We ran MACE-MPA-0 (machine-learned potential) on orthorhombic Cs₂CdPb [Cmcm, #63] (remark: doubtful: it relaxed to a cell whose proportions differ from the given one's by over 8%) and found that its ΔEf is -0.14 eV per atom. We ran DFT-r2SCAN on rhombohedral Sc₃Rh₄Zn [R3̄m, #166] and found that its ΔEf is -0.98 eV per atom. When HfNbInC [P-3m1] is calculated with DFT-HSE06 (remark: doubtful: it includes the strain energy of another functional's geometry), the ΔEf is -0.70 eV per atom. We ran r2SCAN+rVV10 on triclinic Co₄Se₄BrCl₃ [P1, #1] and found that its ΔEf is -0.62 eV per atom.